Simulation summary

HSEsol predicts that the (100) surface of CaTiF6 (C2/m) (8.2 Å film) has a conduction band minimum below the vacuum level of 4.15 eV.
PBEsol+D3 predicts that the (11-20) surface of SrAuP (P-6m2, no. 187) (10.6 Å thick film) has a calculated energy band gap of 0.00 eV.
r2SCAN+rVV10 predicts that niobium at the vanadium position in Hf2TiV2S10 (P-3m1, no. 164) (1/6 substitution) has an electronic DOS in a window of about ±0.4 eV centered on the Fermi energy of 0.290 states/eV per atom, a spin polarization near the Fermi level of 80.32 %, a total spin moment ms of the cell of 6.001 Bohr magnetons and a highest spin moment of any atom of 1.446 Bohr magnetons.
DD-r2SCANH gives MgZn2WO6 (R3, no. 146) a calculated maximum gap around the Fermi energy of 4.912 eV and a calculated energy gap between occupied and unoccupied states of 4.912 eV.
HSE predicts that the (11-20) surface of CaZnOS (P63mc) (5.6 Å film) has an ionization potential of 5.85 eV.
DFT-LDA predicts that a neutral zinc vacancy defect (site 4 of 6) in Mg3Zn8Ga (Cm, no. 8) (36-site supercell) has an electronic DOS in a window of about ±0.4 eV centered on the Fermi energy of 0.291 states/eV per atom.
GGA-PBEsol predicts that arsenic at the sulfur position (next to 4 Zn) in HgZn2S2Se (R3m, no. 160) (1/8 substitution) (remark: doubtful) has a total spin moment ms of the cell of 0.295 Bohr magnetons and a highest spin moment of any atom of 0.036 Bohr magnetons.
r²SCAN predicts that BIn3Sb2As2 (Cmm2, no. 35) has an atomic volume of 27.2 A^3/atom.
GGA-PBEsol gives the (1 1 0) surface of MgZrZn2 (Fm-3m, no. 225) (11.5 Å thick film) an electronic DOS in a window of about ±0.2 eV centered on the Fermi energy of 0.552 states/eV per atom.
HSE gives the (0 1 0) surface of LaYPt2 (Amm2, no. 38) (5.7 Å thick film) a WF of 3.29 eV.
HSE predicts that TaWNb2Si4P4 (I4mm, no. 107) (remark: doubtful: it includes the strain energy of another functional's geometry) has an enthalpy of formation of -0.63 eV per atom.
r²SCAN gives sulfur at the tellurium position (next to 6 Sn) in PbSnSeTe (R-3m, no. 166) (1/8 substitution) (remark: doubtful: the cells may differ in a second way, such as a distortion that only some of them made, so their differences needn't come from the stated change) a cell length a of 4.451 angstrom, a lattice parameter c of 43.19 angstrom, a mean dopant–neighbour distance over the 6 closest atoms of 3.097 angstrom and a change in average atomic volume of 0.511 %.
PET-MAD-S 1.6+D3(BJ) (machine-learned potential) predicts that MgZn3S3Se (P3m1, no. 156) has an atomic volume of 20.8 A^3/atom.
PET-OMAD-S+D3(BJ) (machine-learned potential) predicts that Ca3Mg6Sb2PAs3 (P31m, no. 157) has a transverse sound velocity vt of the polycrystalline aggregate of 3.132 km/s and a Debye temperature from elastic wave velocities of 362.5 K.
PBEsol+D3(BJ) gives LiAuHg4In2S8 (Pm, no. 6) (remark: doubtful: it includes the strain energy of another functional's geometry) a ΔH_mix relative to LiHg2InS4 (Pmn21) and AuHg2InS4 (Pmn21) of -0.319 meV/atom.
HSE gives the (0 0 1) surface of Ba3Pd3Cu (C2/m, no. 12) (14.9 Å thick film) (remark: doubtful: it includes the strain energy of another functional's geometry) a surface energy per unit area of 0.53 J m-2.